{"compound": "single Rh adatom at a square-microfacet (A-type) step on the Re(0001) surface", "method": "transition-state theory on RPBE with r2SCAN+rVV10's prefactor", "remark": "the same calculation in r2SCAN+rVV10 missed its lab check on barriers", "edge-diffusion jump rate per path along the base of the step at 25 °C [s⁻¹]": 5e-06, "edge-diffusion jump rate per path along the base of the step at 100 °C [s⁻¹]": 0.020, "edge-diffusion jump rate per path along the base of the step at 250 °C [s⁻¹]": 260, "edge-diffusion jump rate per path along the base of the step at 400 °C [s⁻¹]": 50000}
{"compound": "gaseous ZnMe(hmds)", "system": "name: (bis(trimethylsilyl)amido)(methyl)zinc", "method": "binary-encounter-Bethe (BEB) theory on G0W0 levels//ωB97X-D3(BJ)", "remark": "not checked against measurements", "Maxwell-averaged electron ionisation rate coefficient ⟨σv⟩ at Te = 2 eV [m³/s]": 8.2e-16, "Maxwell-averaged electron ionisation rate coefficient ⟨σv⟩ at Te = 3 eV [m³/s]": 6.8e-15, "Maxwell-averaged electron ionisation rate coefficient ⟨σv⟩ at Te = 5 eV [m³/s]": 4.6e-14, "Maxwell-averaged electron ionisation rate coefficient ⟨σv⟩ at Te = 10 eV [m³/s]": 2.4e-13}
{"compound": "hydroxylated β-Ga2O3(010) at a terminal OH coverage of 5.8 nm⁻² and a bridging OH coverage of 5.8 nm⁻²", "system": "F atom (in F6Mo; bonded to Mo; one of 4 alike) of reacted MoF6 (split into F5MoO (with O from the slab, on Ga) and F (on Ga)), adsorbed at a surface density of 0.73 × 10¹⁴ per cm²", "method": "r2SCAN ΔSCF on r2SCAN+rVV10 geometries", "remark": "not checked against measurements; other products may be lower", "ΔBE(F 1s) vs. F bonded to Mo in MoF6(g) [eV]": -3.42, "initial-state component of the F 1s binding energy shift with respect to F bound to Mo in gaseous MoF6 [eV]": -2.50, "core-hole screening part of the F 1s CLS relative to F bonded to Mo in an isolated MoF6 molecule [eV]": -0.92}
{"compound": "neutral Al–As bond hydrolysis in Al(OH)2(H2O)–AsH2 (AlAs cluster model) in water", "system": "extra explicit H2O: 3, medium: pure water, reaction: hydrolysis", "method": "LC-ωPBE-D3(BJ)/SMD//B3LYP-D4", "remark": "this method missed its lab check; includes the metal's uptake of water; the metal may hold too few waters", "free energy of the pre-reaction complex with respect to the isolated reactants at 25 °C [kJ/mol]": -14.3, "free energy of TS1 with respect to the isolated reactants, Al-As rupture, 25 °C [kJ/mol]": 30.5, "ΔG(INT) vs. separated reactants, bond cleaved and no new non-water ligand on the metal, 25 °C [kJ/mol]": 12.4, "relative free energy of the product complex (PC) at 25 °C, with the sum of the isolated reactants set to zero [kJ/mol]": -77.8}